{"compound": "Ge in Si(001) (strain −1%, Δμ_I = −0.5 eV)", "method": "VASP (PBE)", "surface energy per unit area [J/m^2]": 0.873, "average surface stress [N/m]": -0.548, "margin to a phase boundary [eV]": 0.27, "segregation energy E_seg [eV]": -0.0428}